{"formula": "ZnLi₂Au", "sg": "F4̄3m", "xc": "PET-OMat-S (machine-learned potential)", "remark": "without LO-TO splitting", "highest phonon wavenumber at q = 0 (without LO–TO splitting) [cm-1]": 378}
{"formula": "Cu2ZnI4", "sg": "I-42m", "xc": "GFN1-xTB (tight binding)", "CBM effective mass [m_e]": 0.42}
{"formula": "InNa₂CsCl₆", "sg": "R3", "xc": "HSE06", "mean atomic volume [Å3/atom]": 29.5}
{"formula": "ordered Sn₀.₂Ge₀.₈S₀.₂Se₀.₈", "sg": "R3m", "xc": "HSE06", "calculated bandgap energy [eV]": 0.58}
{"formula": "ordered Mg₀.₅Zn₀.₅O", "sg": "C2/m", "case": "under uniaxial strain of -3% in the [010] direction", "xc": "rigid-ion Morse (force field)", "energy relative to the unstrained structure [meV atom⁻¹]": 7.603, "tension-positive uniaxial stress [GPa]": -8.944}
{"formula": "FeTi₄", "sg": "I4/m", "case": "+1.6% (001) biaxial strain, out-of-plane dimension fixed", "xc": "PBEsol", "average DOS within approximately ±0.2 eV of the Fermi level [states/eV per atom]": 1.327, "energy relative to the unstrained structure [meV atom⁻¹]": 7.345, "mean in-plane stress σ_∥ (positive = tensile) [GPa]": 4.728}
{"formula": "K3EuBi2S6", "sg": "C2/m", "xc": "MACE-MPA-0 (machine-learned potential)", "mean atomic volume [Å3/atom]": 27.9}
{"formula": "Pd₅Ta", "sg": "Cmmm", "case": "+2.4% isotropic strain within the (010) plane", "xc": "PBEsol", "lowest zone-centre optic mode frequency (negative when imaginary) [cm-1]": 92.86}
{"formula": "Mo4AlSiN2", "sg": "P-6m2", "xc": "PBEsol", "average DOS within approximately ±0.2 eV of the Fermi level [states/eV per atom]": 0.967}
{"formula": "CdCaF₄", "sg": "Pmmn", "case": "superlattice with a 2 + 2 repeat", "xc": "r2SCAN", "formation energy per atom [eV per atom]": -3.37}
{"formula": "MgPt2In", "sg": "I4/mmm", "xc": "PBEsol", "mean atomic volume [Å3/atom]": 16.3}
{"formula": "PbCaF₆", "sg": "Fm3̄m", "case": "external pressure of 4 GPa", "xc": "BLYP", "lowest zone-centre optic mode frequency (negative when imaginary) [cm-1]": -75.58, "direction-averaged optical dielectric constant": 2.098, "orientationally averaged refractive index in the long-wavelength limit": 1.448, "birefringence Δn (n_e − n_o)": 0.000}